DFT results

Ni₈AgAu₃ (space group P-6m2)
functional: DFT (LDA)
remark: doubtful: it includes the strain energy of another functional's geometry
ΔHf: 0.3 eV per atom